DFT results

In-Zn-O in the amorphous phase (In:Zn at. ratio 1:2), In atom (neighbours O at 2.13, 2.14 and 2.15 Å; nearest metal Zn at 2.84 Å; 4.09 Å from the defect) with the most spin in its sphere at an O vacancy holding one H (charge 0; as H on metal; the missing O was bonded to 4 Zn; nearest metals Zn at 1.7 Å, Zn at 1.8 Å, Zn at 2.3 Å, Zn at 3.2 Å and Zn at 3.4 Å); DFT (r2SCAN) (remark: not checked against measurements; a learned potential made the glass; this method's Ga and In couplings were 30 to 70% too small in two measured radicals; the isotropic part lacks core polarization; this form is never the stable one in HSE06); isotropic ¹¹⁵In HFCC: 5342 MHz; principal ¹¹⁵In hyperfine coupling constant of least magnitude: 5254 MHz; principal hyperfine parameter Aii of ¹¹⁵In (second largest in magnitude): 5260 MHz; principal hyperfine parameter Aii of ¹¹⁵In (largest in magnitude): 5512 MHz
InGaZnO4 (amorphous, low density, 4.75 g/cm³), In atom (neighbours O at 2.05, 2.09, 2.13 and 2.14 Å; nearest metal Ga at 3.24 Å; 2.21 Å from the defect) at an O vacancy (charge +1; the missing O was bonded to 1 In and 2 Ga; nearest metals Ga at 1.9 Å, In at 2.2 Å, Ga at 2.6 Å, Zn at 3.2 Å and Zn at 3.3 Å); DFT (r2SCAN) (remark: not checked against measurements; a learned potential made the glass; this method's Ga and In couplings were 30 to 70% too small in two measured radicals; the isotropic part lacks core polarization; this form is never the stable one in HSE06); isotropic ¹¹⁵In HFCC: 1004 MHz; principal ¹¹⁵In hyperfine coupling constant of least magnitude: 968 MHz; principal hyperfine parameter Aii of ¹¹⁵In (second largest in magnitude): 971 MHz; principal hyperfine parameter Aii of ¹¹⁵In (largest in magnitude): 1073 MHz